Calculations on the S<sub>O</sub>–Sc<sub>Hf</sub> complex in monoclinic hafnium oxide (#14) (0 charge state, spin-1/2, at the O site with 3 Hf neighbors at an average distance of 2.08 Å, near-C1 symmetry) with r2SCAN on HSE06 geometries (remark: this charge is never the stable one) yield a net spin on all the Hf atoms of 0.02 electrons, a net spin on all the O atoms of 0.44 electrons, a net spin on all the S atoms of 0.52 electrons and a net spin on all the Sc atoms of 0.02 electrons.
With HSE06, we obtain for the Ti<sub>Hf</sub>–Y<sub>Zr</sub> complex in HZO (#7) (polar orthorhombic phase, alternating Hf/Zr (001) layers, charge state 0, S = 1/2, approximately C1 symmetry) (remark: a lower, rearranged state exists) a net spin on all the Hf atoms of -0.01 electrons, a net spin on all the O atoms of 1.06 electrons, a net spin on all the Ti atoms of -0.05 electrons, a net spin on all the Y atoms of 0.00 electrons and a net spin on all the Zr atoms of -0.01 electrons.